Compound  Symmetry  System  Theory  Remark  WF [eV]
TaMn2B4  Immm  (010) surface, 6.2 Å film  hybrid DFT (HSE06)  doubtful  4.87